According to r²SCAN+rVV10, Fm-3m Pt(100) on Pm-3m RbHgF3(100) has a d_min (film–substrate) of 2.12 angstrom and an interface dipole barrier of 0.439 eV.

At the r²SCAN+rVV10 level, dizirconium silicide (001) on silver gallium telluride (101) shows a d_min (film–substrate) of 2.78 angstrom and an interface dipole barrier of -0.788 eV.

According to r²SCAN+rVV10, gold(100) on potassium tantalate (100) has a d_min (film–substrate) of 3.46 angstrom and an interface dipole barrier of 0.941 eV.

According to r²SCAN+rVV10, antimony(0001) on calcium iodide (0001) has a d_min (film–substrate) of 4.20 angstrom and an interface dipole barrier of 0.284 eV.

At the r²SCAN+rVV10 level, titanium(0001) on rhombohedral indium monoselenide (0001) shows a d_min (film–substrate) of 2.45 angstrom and an interface dipole barrier of -0.725 eV.

According to r²SCAN+rVV10, Pnma SrSnO3(010) on Fd-3m ZnGa2O4(100) has a d_min (film–substrate) of 1.91 angstrom.

At the r²SCAN+rVV10 level, Pm-3m NdCd(100) on Fm-3m BaO(100), fit 2 shows a d_min (film–substrate) of 2.19 angstrom and an interface dipole barrier of 3.00 eV.

According to r²SCAN+rVV10, P21/m TaS3(10-1) on P42/mnm SnO2(100) has a d_min (film–substrate) of 2.59 angstrom and an interface dipole barrier of -1.24 eV.

At the r²SCAN+rVV10 level, holmium arsenide (100) on aluminum fluoride (112̄0) shows a d_min (film–substrate) of 2.16 angstrom and an interface dipole barrier of -2.15 eV.

According to r²SCAN+rVV10, P63/mmc Ru(10-10) on Cmc21 SrBi2Ta2O9(110) has a d_min (film–substrate) of 2.04 angstrom and an interface dipole barrier of 0.648 eV.

At the r²SCAN+rVV10 level, Fm-3m TaN(100) on Pm-3m KMgF3(100) shows a d_min (film–substrate) of 2.11 angstrom and an interface dipole barrier of 1.36 eV.

At the r²SCAN+rVV10 level, Pm-3m RuAl(100) on Pnma SrHfO3(010) shows a d_min (film–substrate) of 2.10 angstrom and an interface dipole barrier of 0.786 eV.

At the r²SCAN+rVV10 level, gold(110) on cubic cadmium sulfide (110) shows a d_min (film–substrate) of 2.39 angstrom and an interface dipole barrier of -0.154 eV.

According to r²SCAN+rVV10, Fm-3m Ag(111) on Cm B4C(010) has a d_min (film–substrate) of 2.18 angstrom.

According to r²SCAN+rVV10, chromium(110) on beryllium sulfide (110) has a d_min (film–substrate) of 2.31 angstrom and an interface dipole barrier of 0.593 eV.

At the r²SCAN+rVV10 level, cobalt monoboride (110) on barium stannate (100) shows a d_min (film–substrate) of 1.39 angstrom and an interface dipole barrier of 1.26 eV.

According to r²SCAN+rVV10, BaNb₇O₉(001) on Ba₃TiS₅(001) has a d_min (film–substrate) of 2.44 angstrom and an interface dipole barrier of -0.730 eV.

According to r²SCAN+rVV10, platinum(111) on aluminum antimonide (110), fit 2 has a d_min (film–substrate) of 2.34 angstrom and an interface dipole barrier of 1.60 eV.

According to r²SCAN+rVV10, hafnium nitride (100) on zirconium disilicide (010) has a d_min (film–substrate) of 2.78 angstrom and a contact potential difference of -3.25 eV.

At the r²SCAN+rVV10 level, ruthenium aluminide (100) on cubic cadmium sulfide (100), fit 2 shows a d_min (film–substrate) of 2.29 angstrom and an interface dipole barrier of -1.70 eV.

According to r²SCAN+rVV10, ruthenium aluminide (110) on barium zirconate (110), fit 2 has a d_min (film–substrate) of 1.87 angstrom and an interface dipole barrier of 1.79 eV.

At the r²SCAN+rVV10 level, P63/mmc Ru(10-11) on Fd-3m C(110), fit 2 shows a d_min (film–substrate) of 2.00 angstrom.

According to r²SCAN+rVV10, hafnium monosilicide (110) on strontium sulfide (100) has a d_min (film–substrate) of 2.54 angstrom and an interface dipole barrier of 1.04 eV.

According to r²SCAN+rVV10, niobium arsenide (101) on gallium antimonide (110) has a d_min (film–substrate) of 2.56 angstrom and an interface dipole barrier of 0.329 eV.

According to r²SCAN+rVV10, MgAg(100) on AlGaN₂(010) [wurtzite (10-10)] has a d_min (film–substrate) of 2.29 angstrom and an interface dipole barrier of -0.719 eV.

According to r²SCAN+rVV10, platinum(111) on gallium antimonide (111)B, fit 4 has a d_min (film–substrate) of 2.49 angstrom and an interface dipole barrier of 0.837 eV.

According to r²SCAN+rVV10, P-3m1 HfS2(0001) on 4H SiC(0001)A has a d_min (film–substrate) of 2.34 angstrom.

At the r²SCAN+rVV10 level, lithium iodide (100) on cubic strontium zirconate (100) shows a d_min (film–substrate) of 1.90 angstrom and an interface dipole barrier of 2.68 eV.

According to r²SCAN+rVV10, tantalum hemicarbide (101̄0) on SrCaGe(100) has a d_min (film–substrate) of 2.60 angstrom and an interface dipole barrier of 2.01 eV.

According to r²SCAN+rVV10, ruthenium(101̄0) on sodium bromide (100) has a d_min (film–substrate) of 2.65 angstrom and an interface dipole barrier of 1.86 eV.

At the r²SCAN+rVV10 level, I4/mmm In(110) on F-43m GaAs(110) shows a d_min (film–substrate) of 2.66 angstrom and an interface dipole barrier of -0.609 eV.

According to r²SCAN+rVV10, Co₂FeAl(110) on boron arsenide (110), fit 2 has a d_min (film–substrate) of 2.05 angstrom and an interface dipole barrier of -0.315 eV.